Computed values

| Formula | Symmetry | System | Functional | Remark | Surface formation energy [J/m²] |
|---|---|---|---|---|---|
| Tb7Cu3Te12 | P1 | (001) surface | r²SCAN+rVV10 | - | 0.30 |
| Cu2PdMoTe4 | P-42m | (211) surface | r2SCAN | may be polar | 0.61 |
| (1-12) Sr4HfIr2TaO12 surface | P-1 | - | r2SCAN | - | 1.53 |
| Ta19Pt3Zn8 | Cm | (100) surface | r2SCAN | - | 2.28 |
| (11-23) Cd(NH3)F2 surface | R3m | - | r2SCAN | - | 0.26 |
| (112) Hf2Ru4SnGe surface | P4/mmm | - | r2SCAN | - | 2.18 |
| (110) Hf3Pt2CuIn2Sb surface | I-4m2 | - | r2SCAN | - | 1.90 |
| (001) SrCa2Ni3Ir3 surface | P2 | nonmagnetic calculation | r2SCAN | - | 1.33 |
| (100) HfTi3C4 surface | Pm-3m | - | r²SCAN+rVV10 | - | 2.04 |
| (310) TiGe2O6 surface | Pnnm | - | r2SCAN | - | 0.98 |
| (111) LuPd surface | Cmcm | - | r²SCAN+rVV10 | - | 1.42 |
| (100) Cu2Te2Se surface | P-1 | - | r2SCAN | perhaps lowered by a distortion | 0.20 |